First-principles data

When InAl₄P₄As (No. 160) (+2% [11̄00] uniaxial strain) is calculated with r²SCAN, the average volume per atom is 22.2 A^3/atom.
We ran GGA-PBEsol on WC-type HfS (P-6m2) (+2.4% biaxial strain in the (11-20) plane) and found that its average volume per atom is 17.1 A^3/atom.
We ran GGA-PBEsol on Sn₃As₂SeS₅ (No. 1) (+0.5% isotropic strain within the (010) plane) and found that its average volume per atom is 25.0 A^3/atom.
We ran DFT-LDA on TiAg₂In (No. 99) and found that its average volume per atom is 17.0 A^3/atom.